interstitial O atom in the subsurface layers of the Co/Si-terminated CoSi(100) slab, the most weakly bound atom of an adsorbed layer of 10.3 O atoms/nm² (8 per cell), with the others left on the surface, most stable site 2.15 to 4.3 Å deep
functional: rev-vdW-DF2
frozen-host frequency of the lowest-lying of the three vibrational modes of the oxygen atom: 497 1/cm
intermediate frequency among the three frozen-host vibrational modes of the oxygen atom: 602 1/cm
vibrational wavenumber of O in the frozen host (highest of its three modes): 619 1/cm

added oxygen atom in amorphous Ni60Nb40, in one cell, at the most stable site, with nearby atoms Ni 2.03, Nb 2.07, Nb 2.14, Nb 2.15, Nb 2.15 Å away
functional: r2SCAN
remark: a learned potential made the glass
O vib. freq. (lowest of 3, fixed host): 336 1/cm
partial-Hessian vibrational frequency (only the O atom displaced, middle of three modes): 411 1/cm
vibrational frequency ν_max of O (highest of 3 modes, fixed host): 575 1/cm